First-principles data

| Formula | Case | Theory | Remark | Indium 3d core-level binding energy minus its mean value in the film without defects [eV] |
|---|---|---|---|---|
| amorphous indium gallium zinc oxide with an atomic ratio of In:Ga:Zn = 5:1:3 | In atom (neighbours O at 2.04, 2.07, 2.11, 2.17 and 2.56 Å; nearest metal Ga at 3.22 Å; 2.47 Å from the defect) at an O vacancy (charge +2; the missing O was bonded to 3 In; nearest metals In at 2.1 Å, In at 2.4 Å, In at 2.5 Å, Ga at 3.1 Å and Zn at 3.5 Å) | LAK ΔSCF on r2SCAN geometries | not checked against measurements; a learned potential made the glass; without the cell's charged background, about 0.2 eV higher per unit of positive charge | 0.32 |